{"compound": "Ga₅ZnTi₄", "space_group": "P4/m", "method": "DFT (r2SCAN)", "maximum ρλ over the transport axes [×10⁻¹⁶ Ω m²]": 18.1}
{"compound": "MnTaGe", "space_group": "Pnma", "method": "DFT (r2SCAN)", "maximum ρλ over the transport axes [×10⁻¹⁶ Ω m²]": 33.6, "degree of spin polarization of the current [%]": -22}
{"compound": "La3RuSn", "space_group": "P-1", "method": "DFT (r2SCAN)", "maximum ρλ over the transport axes [×10⁻¹⁶ Ω m²]": 38.9}
{"compound": "La2PtGa10", "space_group": "I4/mmm", "method": "DFT (r2SCAN)", "maximum ρλ over the transport axes [×10⁻¹⁶ Ω m²]": 51.6}
{"compound": "AlCu₄Y₅", "space_group": "P4/mmm", "method": "DFT (r2SCAN)", "maximum ρλ over the transport axes [×10⁻¹⁶ Ω m²]": 22.4}
{"compound": "Be₄Ni₂Si", "space_group": "P6₃mc", "method": "DFT (r2SCAN)", "maximum ρλ over the transport axes [×10⁻¹⁶ Ω m²]": 44.1}
{"compound": "Sn₇Cu₂Ba₆", "space_group": "C2/m", "method": "DFT (r2SCAN)", "maximum ρλ over the transport axes [×10⁻¹⁶ Ω m²]": 103}
{"compound": "Pt₅Pd", "space_group": "Cmmm", "method": "DFT (r2SCAN)", "maximum ρλ over the transport axes [×10⁻¹⁶ Ω m²]": 5.91}